Formula, Symmetry, Case, Method, Remark, Result, expt.
m-hafnium oxide, -, "W incorporated on the Hf sublattice, in its lowest form at each charge", HSE06, not checked against measurements, transition level above valence band (+1/0) 3.47 eV; pressure coefficient of the transition level's height above the valence band (+1/0) 11 meV/GPa; pressure coefficient of the transition level's depth below the conduction band (+1/0) -10 meV/GPa, -
α-alumina, -, "C incorporated on the Al sublattice paired with a native O interstitial, charge +2, spin 1/2, about C1 symmetry, nucleus: Al with 6 O at 1.82 to 2.00 Å, 1.92 Å from the atom with the most spin", r2SCAN on HSE06 geometries, "the sign means little, as η is near 1", quadrupole coupling eQVzz/h of ²⁷Al -3.57 MHz, -
4H-silicon carbide, -, "Zn incorporated on the C sublattice, 4H polytype, hexagonal (h) C site, charge -1, 1 unpaired electron", r²SCAN, "rough, as its electronic state depends on the k-points", on-site force constant of Zn (softest direction) 18.1 eV/Å²; on-site force constant of Zn (intermediate direction) 23.4 eV/Å²; on-site force constant of Zn (stiffest direction) 23.6 eV/Å², -
α-cristobalite SiO2(101) with a single-silanol density of 4.9 nm⁻², -, "loss peak (mostly the O-H stretch of OH bonded to Hf and Si) in the infrared difference spectrum (after less before, reacting groups only, field normal to the surface, 20 cm-1 line width) of the step Hf-O-H* + SiH3(NiPr2) → Hf-O-SiH3* + HNiPr2 (earlier: HfCl4 binds at O-H and loses Cl as HCl, then H2O replaces the grafted group's Cl with OH, releasing HCl (three times)), 1.6 nm² cell", r2SCAN+rVV10, such values missed their lab check in r2SCAN+rVV10; the product may have lower forms, harmonic wavenumber 3686 cm-1, -
(6-1-50) ruthenium surface, P6_3/mmc, "unreconstructed, terrace ending in a close pair of planes, vicinal to (10-10), lowest-energy edge termination in PBEsol, whose least coordinated atom is Ru with 7 neighbours", RPBE on rescaled PBEsol geometries, not checked against measurements, work function 4.47 eV, "Ru (hcp, P63/mmc): work function = 4.71 eV (298 K)"
unsupported (111) nanosheet comprising 5 cationic layers of orthorhombic Pca21-ZrO2, -, "polar axis c, with 1 × (3 O replaced by 2 N) on each face per 46 Å² cell", r2SCAN+rVV10, not checked against measurements; includes the effect of the field from its faces' net charge; it may have no barrier to the lower form; only metastable, excess stress per face along the cell's 7.17 Å edge (positive if tensile) 4.85 N/m; excess stress per face perpendicular to the cell's 7.17 Å edge (positive if tensile) 3.40 N/m; magnitude of the shear excess stress per face along the cell's 7.17 Å edge 0.90 N/m, -
"bare NiSi(010), in the setting Pnma, whose b is the shortest axis", -, "surface Ni atom (bonded to H and 4 Si, and to Si of the adsorbate; 0.2 Å above the adsorbate-free surface's top heavy atom; one of 2 alike) beside intact adsorbed trisilylamine, coverage 0.89 per nm²", PBEsol ΔSCF on r2SCAN+rVV10 geometries, "its lab check passed, but had no case like this; the thin slab distorts; the surface is metastable, as it has a lower form; partly dissociated, with a bond stretched by over 18%; its calibration, in a metal, may not carry over; at best metastable, as a reacted form is lower", "core-level Ni 2p3/2 binding energy (from the Fermi level, calibrated to one measured line) 853.67 eV", -
YCu2Si2, I4/mmm, -, r²SCAN, not checked against measurements, share of the projected density of states at the Fermi level (Cu s orbitals) 1 %; share of the projected density of states at the Fermi level (Cu p orbitals) 6 %; share of the projected density of states at the Fermi level (Cu d orbitals) 16 %, -
Mo((CH3)3CN)(N(CH3)2) dissociation to Mo(N(CH3)2) + (CH3)3CN (all species adsorbed on Mo(110)), -, -, RPBE//rev-vdW-DF2, no saddle was found on the path, energy of the proposed path's top above the adsorbed reactant 0.11 eV, -
fragmentation of an isolated PtCl2(CO) molecule into PtCl2⁻ and CO upon electron attachment, -, -, CCSD(T)//ωB97X-D3(BJ), not checked against measurements, thermochemical threshold energy at 0 K -2.02 eV, -
gas-phase Se(OH)⁺ production via e⁻ + Se(OH)2 → Se(OH)⁺ + OH + 2e⁻, -, -, B2GP-PLYP-D3(BJ)//ωB97X-D3(BJ), not checked against measurements, thermochemical threshold energy at 0 K 11.89 eV, -
the gas-phase dissociation AlH(OMe)2 → AlH(OMe) + OCH3, -, -, B2GP-PLYP-D3(BJ)//ωB97X-D3(BJ), not checked against measurements, bond dissociation energy at 0 K 4.94 eV, -